Computed values

insertion reaction of Al(SiH3) with the H3Si–SiH3 σ bond / CCSD(T) at the basis limit / insertion barrier: 34.03 kJ/mol / reaction energy: -125.83 kJ/mol / singlet-triplet gap of the attacker: 142.10 kJ/mol
a Σ3(112) grain boundary in Ir with P for its roomy atom, in a 2-fold cell / PET-MAD (a learned potential) / segregation energy per defect: -0.394 eV / excess volume: 0.626 Å